With PET-MAD-S 1.6 (machine-learned potential), we obtain for RuGa2 in Fddd (at 3 GPa) a lowest q = 0 optical phonon frequency ν_opt (minus sign if imaginary) of 80.04 cm-1.